DFT results

| Formula | Space group | System | Functional | Result |
|---|---|---|---|---|
| Ho2NiSi3 | P6/mmm, #191 | - | r²SCAN | average energy of a set of vacancies 2.23 eV |
| K2MgHfO4 | P2/m, #10 | - | r²SCAN | net magnetization 0.0 Bohr magnetons per atom |
| MgTiN2 | R-3m, #166 | - | r2SCANh | formation energy per atom -1.6 eV/atom |
| B3 beryllium monosulfide | - | Sn-for-Be substitution | r2SCAN, against HSE06's band edges | donor ionisation energy (EC − ED) 1.33 eV; ionization energy of the deepest defect level, measured from the nearer band edge 1.95 eV |
| Hf5Hg3 | P4/mmm, #123 | - | r²SCAN | bulk elastic modulus 121 GPa |
| Ag5Cd3 | C2/m, #12 | - | r2SCAN+rVV10 | average volume per atom 18 Å3/atom |
| GdZnAl | P63/mmc, #194 | - | r2SCAN+rVV10 | modulus of elasticity in shear 57 GPa; elastic modulus (E) 137 GPa |
| Mg8Sn7SiAs16 | I-4, #82 | - | HSEsol | net magnetization 0.0 Bohr magnetons per atom |
| Sn7GeO16 | Immm | - | HSE06 | computed energy gap including spin-orbit interaction 2.82 eV |
| ThFe5Al7(110) slab | Imm2, #44 | - | r²SCAN | surface energy 1.9 J m⁻² |
| CuMg2InS4 | I-42m, #121 | - | HSE06 | net magnetization 0.0 Bohr magnetons per atom |
| C40 tantalum digermanide | - | - | r²SCAN | modulus of elasticity in shear 117 GPa; elastic modulus (E) 284 GPa |